ordered ZnS0.5Te0.5 (space group No. 122); r2SCAN meta-GGA; average volume per atom: 23.7 Å^3/atom